HISS gives La on Al's site near the interface of amorphous Al2O3 on amorphous InGa3Zn2O8 (0.4 Å into the amorphous InGa3Zn2O8 from interface 1, at a site bonded to 5 O, Fermi level at the VBM of amorphous InGa3Zn2O8, against double hcp La and fcc Al) (remark: one site in one model; not converged with the cell's size; a hybrid's energy for a metal is a doubtful reference; not checked against measurements) a formation energy of the 0 charge state of 1.53 eV. HSE06 ΔSCF on r2SCAN+rVV10 geometries gives an F atom (bonded to Si of the surface; one of 2 alike) of reacted ClF3 (split into ClFO (with O from the slab, with no bond to the surface) and 2 × F (on Si)) on dried amorphous SiO2, with strained, exposed Si and 1.4 free OH per nm² (coverage 0.69 per nm²) (remark: not checked against measurements; one small patch, and a learned potential made the glass; the surface is metastable, as it has a lower form; other products may be lower) a core-level F 1s binding-energy shift relative to F bonded to Cl in gaseous ClF3, a mean over 3 such atoms of -0.68 eV. ωB97M-V//r2SCAN+rVV10 gives PH3/AlN(0001) with OH and H2O on the top-layer Al atoms in a 3:1 ratio (coverage 1.00 per nm², intact) (remark: not checked against measurements; the slab has an unscreened polarization field; the surface is metastable, as it has a lower form) an adsorption energy, defined as E(adsorbate/surface) − E(surface) − E(free adsorbate) of -0.23 eV. rev-vdW-DF2 predicts that the band of the symmetric W-C stretch of C bonded to Mo, O and three W (mixed with the skeletal bend at C bonded to Mo, O and three W; the higher in wavenumber of 2 such; one mode per cell) at the reacting site after the step Mo(CO)6 → Mo(CO)5* + CO* on bare W(110) (1.1 nm² cell) (remark: such values missed their lab check in r2SCAN+rVV10; the product may have lower forms) has a vibrational frequency in the harmonic approximation of 569 cm^-1. B3LYP-D4/C-PCM gives the first transition state in the aqueous cleavage of the Si-O bond of Si(OSiH3)(OH)F-OSiH3 (a cluster model of SiO2) by F⁻ with NH4⁺ (3 further explicit waters, etchant at 1 mol/L, its parts already together, associative path; at this point: Si-F forms) a Si-O bond distance (bond to the leaving group) of 1.633 Å, an imaginary frequency (absolute value) of 134 cm^-1, a forming Si–F bond distance of 2.168 Å and an angle between the forming bond and the leaving-group bond of 83 degrees. harmonic transition-state theory on rev-vdW-DF2 gives H2O(ads) → OH(ads) + H(ads) on Ir(111) at a CH2CHCH2 precoverage of 2.9 nm⁻² (1.03 nm² cell) (remark: this method missed its lab check on clean surfaces' barriers) a base-10 logarithm of the forward reaction rate constant in s⁻¹ at 200 °C of 5.7, a base-10 logarithm of the forward reaction rate constant in s⁻¹ at 300 °C of 6.5, a base-10 logarithm of the forward reaction rate constant in s⁻¹ at 400 °C of 7.1 and a log10 of the backward rate constant in site⁻¹ s⁻¹ at 300 °C and unit coverages of 7.7. optB88-vdW//rev-vdW-DF2 gives the reaction SiH3CH3* → CH3* + SiH3* on Si-terminated Mo3Si(110) precovered with 7.4 Br per nm² (1.35 nm² cell) (remark: not checked against measurements; the layer rearranges into a higher form than its reference, and a lower one may exist; an adsorbed state may be short-lived) a ΔE_rxn (species adsorbed separately) of 1.37 eV. r2SCAN on HSE06 geometries gives a boron-for-silicon substitution complexed with a magnesium-for-silicon substitution in beta-silicon nitride (charge 0, spin 1/2, about C1 symmetry, nucleus: N with 1 N at 1.44 Å, 1 Si at 1.85 Å and 1 Mg at 2.06 Å, with the most spin) (remark: in a test radical the isotropic part was over 25% off the all-electron value) an isotropic part of the nitrogen-14 hyperfine tensor of 57.0 MHz and an axial part b of the ¹⁴N hyperfine interaction (A∥ = a_iso + 2b) of 38.1 MHz. DFT (PBEsol) predicts that layered hexagonal (held flat) GaN with Mg on 12.5% of the cation sites and Mo on 4.17% of the cation sites (stress-free, one quasi-random Ga40Mg6Mo2N48 cell) (remark: not checked against measurements) has a cell parameter a of 3.347 Å and a c-axis lattice parameter of 4.660 Å. r2SCAN+rVV10 on rev-vdW-DF2 geometries predicts that an ordered monolayer of the sulfonic acid C6H6O3S (R-SO3H → RSO3* + ½ H2, R = phenyl) on clean cobalt (0001) surface (4.76 molecules per nm², 2 per cell) (remark: not checked against measurements) has a monolayer formation energy per molecule from the uncoated substrate and the vapor (negative values favorable) of -1.85 eV and a substrate work function before coating of 5.14 eV. RPBE on r2SCAN geometries gives cobalt diffusion via vacancies in IrO2 (iridium oxide) (P42/mnm) (on Ir's site, paired with a vacancy of Ir, rich limits set by the pure elements or spontaneous vacancies, ignoring other compounds) (remark: the same calculation in r2SCAN missed its lab check; a lower path may be missing; diffusion in real samples may be far faster) an Ea for diffusion, equilibrium cv, Ir-rich of 5.89 eV and an Ea for diffusion, equilibrium cv, O-rich of 4.06 eV. optB88-vdW on rev-vdW-DF2 geometries gives an ordered monolayer of the carboxylic acid C13H23F3O2 (R-COOH → RCOO* + ½ H2, R = 12,12,12-trifluorododecyl) on clean aluminum (111) surface (4.15 molecules per nm², 2 per cell) (remark: not checked against measurements; noisy by about 0.05 eV) a substrate work function before coating of 4.21 eV. r2SCAN ΔSCF on HSE06 geometries predicts that an As atom (bonded to 1 As at 2.48 Å, 2 Ga at 2.49 to 2.57 Å and 1 Al at 2.72 Å; 2.5 Å from the defect's centre; 0.9 Å into the GaAs from the interface) at an As dangling bond (backed by two Ga and one Al) (charge +1; 1.0 Å into the GaAs from the interface) in a stack of Al2O3 on As-terminated GaAs(001) (remark: atoms' shifts narrowly missed their lab check; one small model of the interface) has an EB(As 3d) − ⟨EB⟩(As 3d inside defect-free GaAs) of 0.54 eV. LAK on r2SCAN geometries gives diamond-structure Si (Fd-3m) in which Ti replaces 1.56% of the atoms (N_Ti = 7.7×10²⁰ cm⁻³) (periodic array of neutral dopants, at the undoped r2SCAN lattice, no spin-orbit coupling) (remark: the same calculation in HSE06 missed its lab check) a calculated ΔEg on doping (host-like band edges) of -0.066 eV. r2SCAN on HSE06 geometries predicts that a nitrogen-for-oxygen substitution complexed with copper in an interstitial position in α-alumina (R-3c) (charge +2, spin 1, about C1 symmetry, nucleus: Cu with 5 O at 1.93 to 2.01 Å, 1 N at 1.94 Å and 2 Al at 2.26 to 2.28 Å, part of the defect and with the most spin) (remark: not checked against measurements) has a nuclear quadrupole coupling constant e²qQ/h of ⁶³Cu of 49.2 MHz. HSE06 on r2SCAN geometries predicts that an O atom (bonded to 2 In and 1 Ga at 1.84 to 2.18 Å) in amorphous oxide of In and Ga in the atomic ratio 1:2 (defect-free, quenched sample 5) (remark: such values missed their lab check; a learned potential made the glass) has a ¹⁷O NMR quadrupolar coupling parameter C_Q of 6.28 MHz. r2SCAN with HSE06 band edges gives copper in an interstitial position in PbZrO3 (lead zirconate) (Pbam) (with the pure elements as reservoirs) (remark: a lower state may be missing; not checked against measurements) a defect formation energy at mid-gap of 1.30 eV and a most stable charge state with the Fermi level at midgap of 1 e. rev-vdW-DF2 predicts that the reaction Rh(MeCp)(chd)* → Rh(cyclo[CH2CHCHCHCHCH])(MeCp)* + H* on Rh(100) (chd: 1,3-cyclohexadiene) (remark: this method missed its lab check; a lower path, on which other bonds change too, may exist) has a transition-state energy relative to the gas-phase reactant of -0.90 eV. r2SCAN+rVV10 gives the band of the P-H stretch of PH bonded to two In and P (4 modes per cell) on InP(100)-(2×2), ending in P dimers with one H each (1.4 nm² cell) (remark: not checked against measurements) an IR intensity per cell from the dynamic dipole normal to the surface of 11 km/mol. ωB97M-V//ωB97X-D3(BJ) predicts that the encounter complex in the gas-phase protolytic reaction of Ta(NH2)2Cl3 with NH3 yielding Ta(NH2)3Cl2 and HCl (singlet) (remark: not checked against measurements) has a ΔH_298 with respect to the isolated reactants of -98.7 kJ/mol. r2SCAN-D4/SMD//B3LYP-D4 gives the H2O2-induced oxidation in water of the Ge–Si linkage in a GeH2(SiH3)–SiH3 cluster representing SiGe (no further explicit waters, etchant at 1 mol/L, one-step oxidation) (remark: this method missed its lab check) a ΔG of the reactant complex vs. separated reactants (25 °C) of 26.7 kJ/mol, a Gibbs free energy of the transition state (Ge–O and Si–O formation, Ge–Si and O–O cleavage) relative to the separated reactants at 25 °C of 156.2 kJ/mol and a Gibbs energy ΔG of the post-reactive complex relative to the reactants at infinite separation (25 °C) of -400.1 kJ/mol. DD-RSH-CAM gives a tantalum-for-zinc substitution in ordered Mg0.5Zn0.5Se (P-4m2) (an ordered alloy) a dNN(Ta–Se) at q = +3 of 2.41 Å, a Ta off-site displacement, q = +3 of 0.01 Å, a dNN(Ta–Se) at q = +2 of 2.45 Å, a Ta off-site displacement, q = +2 of 0.01 Å, a dNN(Ta–Se) at q = +1 of 2.53 Å and a Ta off-site displacement, q = +1 of 0.00 Å. r2SCAN+rVV10 predicts that a 4-atom Pd cluster on TiN(111), with a full layer of O in the places of the next N (lowest flat-lying form) (remark: an idealized termination) has a closest Pd···Pd contact within the cluster of 2.56 Å, a nearest-neighbour distance to surface O of 2.08 Å, a Σq_Bader over the cluster atoms of 0.84 e, a Hirshfeld-partitioned net spin moment on the supported cluster of 2.3 μ_B and an adhesion energy of the cluster to the support, without cluster relaxation energy (positive = attractive) of 2.71 eV. PBEsol on r2SCAN+rVV10 geometries predicts that a polar orthorhombic Hf0.5Zr0.5O2(111) thin film (space group Pca2_1) with iridium (111) top and bottom electrodes shorted together (6 cation planes thick, ordered alloy, fcc Ir strained to fit the film, abrupt single-domain model, polarization counted from cubic fluorite, with 1/2 O removed and 1/2 N added for each outermost cation at its top interface, at the bottom electrode) (remark: the same calculation in r2SCAN+rVV10 missed its lab check; includes any change in the interface's bonding) has a ΔφBn on switching P from pointing toward the electrode to pointing away from it of -0.17 eV. DFT (r2SCAN) gives an isolated 2.85 nm thick (001) slab of TaP (tantalum phosphide) (I41md) (20 atomic layers, unlike faces with the top one Ta-terminated, 300 K, current along the less conductive in-plane <100> axis) (remark: not checked against measurements; magnetic here, unlike the bulk, perhaps spuriously; functionals differ widely on its moments) a ballistic Landauer conductance per unit width at μ − EF = -0.2 eV of 11.8 G₀/nm, a ballistic Landauer conductance per unit width at μ − EF = -0.1 eV of 9.98 G₀/nm, a ballistic Landauer conductance per unit width at μ − EF = +0.1 eV of 5.30 G₀/nm and a ballistic Landauer conductance per unit width at μ − EF = +0.2 eV of 4.79 G₀/nm. DFT (r2SCAN) predicts that a magnesium-for-silicon substitution complexed with a carbon self-interstitial in 4H-silicon carbide (4H polytype, charge +1, Cs symmetry, local vibrational mode: the 2nd highest of 8) (remark: may lie within the host's longitudinal optical band) has a ¹²C→¹³C isotope shift of the harmonic frequency for the defect's C atom of -4.1 cm^-1, a ²⁴Mg → ²⁶Mg isotope shift of the harmonic frequency (defect Mg atom substituted) of -3.0 cm^-1 and an isotopic shift Δω in the harmonic approximation (¹³C relative to ¹²C at a site 1.89 Å from the Mg of the defect) of -20.2 cm^-1. dielectric-dependent r2SCAN hybrid on r2SCAN geometries predicts that H interstitial at the vacancy-type Frank partial in Si (silicon) (Fd-3m) (Burgers vector 1/3⟨111⟩, line along ⟨110⟩, fault plane (111), core structure: 5/7 ring, with every atom fourfold, one defect per 15.4 Å of line) (remark: the same calculation in r2SCAN missed its lab check) has a segregation energy from the bulk (charge state +1) to the dislocation core (charge state 0), Fermi level at mid-gap, sign chosen so that positive means attraction of 0.84 eV. rev-vdW-DF2 gives the band of the Ga-Cl stretch of Cl bonded to Ga (one mode per cell) at the reacting site after the step HfCl4 → HfCl3* + Cl* on uncovered GaN(10-10) (1.0 nm² cell) (remark: the product may have lower forms; less sure, as it couples to atoms that were held) a vibrational frequency in the harmonic approximation of 359 cm^-1. harmonic transition-state theory on r2SCAN+rVV10//rev-vdW-DF2 predicts that HfHF(ads) → HfH(ads) + F(ads) on HfN(100) with mixed Hf/N termination (remark: the same calculation in rev-vdW-DF2 missed its lab check on barriers) has a base-10 logarithm of the forward reaction rate constant in s⁻¹ at 200 °C of -4.0, a base-10 logarithm of the forward reaction rate constant in s⁻¹ at 300 °C of -1.1, a base-10 logarithm of the forward reaction rate constant in s⁻¹ at 400 °C of 1.0 and a log10 of the backward rate constant in site⁻¹ s⁻¹ at 300 °C and unit coverages of 5.1. DD-RSH-CAM predicts that interstitial Fe in CuAu-ordered GaAlAs2 (P-4m2) (an ordered alloy) (remark: a lower state may be missing; a less sure level; this method missed its lab check on levels) has a zero-phonon line (ZPL) for electron capture at q = +2 of 1.11 eV, a relaxation energy for electron capture in charge state +2 of 0.39 eV, an emission maximum assuming radiative electron capture by a center of charge +2 of 0.71 eV and an emission bandwidth at room temperature for electron capture by a center of charge +2 of 0.34 eV. r2SCAN-D4//ωB97X-D3(BJ) predicts that the gas-phase ligand exchange TaH3Cp2 + AlCl3 → TaH3CpCl + AlCpCl2 (remark: not checked against measurements) has a reaction enthalpy ΔHr (298 K) of 109.9 kJ/mol. RPBE on r2SCAN geometries predicts that gold diffusion via vacancies in VN (vanadium nitride) (P-6m2) (on V's site, paired with a vacancy of V, rich limits set by the pure elements or spontaneous vacancies, ignoring other compounds) (remark: the same calculation in r2SCAN missed its lab check; a structure wasn't relaxed in its final electronic state; diffusion in real samples may be far faster) has an Ea for diffusion, equilibrium cv, V-rich of 6.24 eV and an Ea for diffusion, equilibrium cv, N-rich of 4.29 eV.